Calculated properties

[r²SCAN ΔSCF on r²SCAN+rVV10 geometries] amorphous SiO2 after drying, with 1.4 free OH/nm² and exposed, strained Si centers, surface O atom (bonded to Si, and to Si of the adsorbate; 0.9 Å below the adsorbate-free surface's top heavy atom) beside reacted SiH(NMe2)3 (split into C4H13N2Si (on O) and C2H6N (on Si)), adsorption density 0.69 nm⁻² (remark: its lab check passed, but had no case like this; one small patch, and a learned potential made the glass; the surface is metastable, as it has a lower form; other products may be lower): O 1s XPS binding energy referred to the vacuum level of the surface before adsorption and calibrated to a single measured peak = 537.62 eV, O 1s chemical shift referenced to the substrate's own O 1s line = -0.55 eV, O 1s CLS in the initial-state approximation, relative to the substrate peak = -0.32 eV, final-state contribution to the O 1s core-level shift relative to the substrate peak = -0.23 eV
[r²SCAN+rVV10] pristine α-Al2O3(0001), gain peak (mostly the antisymmetric deformation of CH3 bonded to Si; the higher in wavenumber of 2 such) in the infrared difference spectrum (after less before, reacting groups only, field normal to the surface, 20 cm-1 line width) of the step SiMe3(NMe2) → SiMe3* + NMe2*, cell area 1.4 nm² (remark: such values missed their lab check in r2SCAN+rVV10; the product may have lower forms): harm. freq. = 1474 1/cm
[HSE06 on r²SCAN geometries] Ru interstitial defect in hydrogenated amorphous silicon nitride with excess Si (SiN:H, 13 at.% H), q = -1, midgap Fermi level, mean over the most stable site in each supercell (remark: not checked against measurements; the glass is a bond-switching model): solution energy relative to a free Ru atom = -3.95 eV
[r²SCAN molecular dynamics] Si(111), with one H on each top Si atom, then modified (added HCl: 2.6 per nm²), recoil ejection of H from the surface, kick along the outward normal to the H atom, which has 1 H-Si bond to the surface and lies 0.70 Å below the highest atom, 1.15 nm² cell at 0 K, one trajectory after a recoil of 3.776 eV: local magnetic moment in the atomic spheres of the H at 2.12 fs = 0.00 μ_B, local magnetic moment in the atomic spheres of the H at 4.94 fs = 0.00 μ_B, local magnetic moment in the atomic spheres of the H at 9.27 fs = 0.32 μ_B, local magnetic moment in the atomic spheres of the H at 15.63 fs = 0.36 μ_B
[r2SCAN] amorphous In-Ga-Zn oxide (In:Ga:Zn = 2:1:1), O atom (bonded to 2 In and 1 Ga; 2.69 Å from the defect) at an O vacancy holding two H (charge +2; as one H on metal and a hydroxyl; the missing O was bonded to 2 In and 2 Zn; nearest metals Zn at 1.9 Å, In at 2.2 Å, In at 2.2 Å, Zn at 2.6 Å and Zn at 3.5 Å) (remark: not checked against measurements; a learned potential made the glass; without the cell's charged background, about 0.2 eV higher per unit of positive charge; with the core hole its sign may differ): ΔEB(O 1s, initial state) with respect to the pristine-film O average = 0.03 eV, O 1s binding energy shift in the initial-state approximation, relative to the same atom without the defect = 0.25 eV
[r²SCAN ΔSCF] amorphous mixed oxide of indium, gallium and zinc in the atomic proportions 10:1:1, In atom (with a share of the trapped electrons; neighbours O at 2.12, 2.15 and 2.16 Å; nearest metal In at 2.87 Å; 1.53 Å from the defect) at an O vacancy (charge 0; the missing O was bonded to 3 In; nearest metals In at 1.5 Å, In at 1.9 Å, In at 2.6 Å, In at 3.0 Å and In at 3.5 Å) (remark: not checked against measurements; a learned potential made the glass): In 3d XPS binding energy shift vs. the mean over In atoms in the defect-free film = 0.18 eV
[rev-vdW-DF2] dissociation of adsorbed COOH into adsorbed CO2 and H on the Al/Ni-terminated NiAl(110) surface (remark: not checked against measurements): ΔE_rxn (species adsorbed separately) = -0.38 eV
[r2SCAN] tetragonal MoSi2 (space group I4/mmm, no. 139), aluminum on the molybdenum sublattice at the (110) stacking fault, R = 1/4[1-11]: net atomic charge of Al from Bader analysis, site nearest the fault plane = 2.26 e, nearest-neighbor distance of Al on the site nearest the fault plane = 2.567 Å, net atomic charge of Al from Bader analysis, far from the fault = 2.09 e, shortest bond length of Al in the bulk-like region away from the fault = 2.631 Å, relaxation volume at a bulk-like site far from the fault plane = 3.0 Å³
[r²SCAN + T-matrix and Boltzmann transport] 4H-CSi, Al on the C site, 4H, C(h) site, charge state +1, 2 unpaired electrons, free-carrier scattering neglected, directionally averaged (remark: this method missed its lab check on dopants that give free carriers; the defect's scattering is probably a little low; leaves out scattering by the defect's spin or reorientation; rough, as it's largely extrapolated to long waves): κph (T = 300 K, n_def = 1 × 10²¹ cm⁻³) = 60.1 W/m·K
[LAK with a full core hole on r²SCAN geometries] amorphous mixed oxide of indium, gallium and zinc in the atomic proportions 5:1:3, O atom (neighbours Zn at 2.01 Å (which has 4 O), In at 2.13 Å (5 O), In at 2.15 Å (5 O), Zn at 2.16 Å (4 O); 2.31 Å from the defect) at an O vacancy (charge +2; the missing O was bonded to 2 In, 1 Ga and 1 Zn; nearest metals In at 2.3 Å, In at 2.3 Å, Zn at 2.5 Å, Ga at 2.9 Å and In at 3.3 Å) (remark: such values missed their lab check; a learned potential made the glass; the structure isn't a minimum in HSE06; includes a lasting rearrangement of the glass): O K-edge absorption onset shift relative to the same atom without the defect = -0.94 eV, centre-of-gravity shift of the O K-edge absorption spectrum with respect to the same atom in the defect-free cell = 0.31 eV
[BEEF-vdW on rescaled rev-vdW-DF2 geometries] single Cl-for-Zr substitution 1.1 Å under the terminating Si plane of ZrSi2(021), axes c < a < b, Cl relaxes off the site (remark: the same calculation in rev-vdW-DF2 missed its lab check on pure metals; metastable, as the impurity lies over 1 eV lower away from the site): substitution energy of Cl for Zr (Cl referenced to gas-phase HCl minus ½ H2, Zr to solid Zr) = 5.85 eV, solute segregation energy (zero at the corresponding site 4.6 Å deep, negative where this site is more stable) = 0.24 eV
[optB88-vdW//rev-vdW-DF2] the reaction BBB* → B2* + B* on Al-terminated RuAl(100) (remark: not checked against measurements): ΔE_rxn (species adsorbed separately) = 1.86 eV
[RPBE] cubic RhSi (space group P213, no. 198), Cl on the Si site (remark: not checked against measurements): formation energy relative to the most stable Cl site in the extreme Rh-rich limit, where a native defect has zero formation energy = 0.00 eV, formation energy relative to the most stable Cl site in the extreme Si-rich limit, where a native defect has zero formation energy = 0.83 eV, relative formation energy of Cl (most stable site = 0) at chemical potentials midway between the two limits = 0.00 eV
[r²SCAN-D4//ωB97X-D3(BJ)] gas-phase reaction HfCpCl3 + cyclo[OSiH2OSiH2OSiH2] → Hf(OSiH2OSiH2OSiH2Cl)CpCl2, second reactant: a molecular model of a siloxane ring of three Si; surface modeled: silica (remark: not checked against measurements): ΔH‡(298 K) relative to separated reactants on the singlet surface = 54.8 kJ mol⁻¹
[r²SCAN+rVV10] a 3-atom Cu cluster on bare ZrN(100), lowest flat-lying form: shortest Cu-Cu bond length in the cluster = 2.35 Å, min. distance to a surface nitrogen atom = 2.01 Å, net Bader charge of the cluster = -0.82 e, Hirshfeld-partitioned net spin moment on the supported cluster = 0.0 μ_B, cluster adhesion energy referenced to the unrelaxed gas-phase cluster in its supported shape (positive means bound) = 5.45 eV
[scalar-relativistic PBE0] an isolated pair of neutral Mg and Sb atoms, lowest electronic state found, relative to the separate atoms (remark: not checked against measurements): two-body interaction energy at 0.2 Å separation = 10858.6 eV, two-body interaction energy at 0.25 Å separation = 6689.8 eV, two-body interaction energy at 0.3 Å separation = 4443.6 eV, two-body interaction energy at 0.35 Å separation = 3100.5 eV, two-body interaction energy at 0.45 Å separation = 1584.3 eV, two-body interaction energy at 0.5 Å separation = 1167.7 eV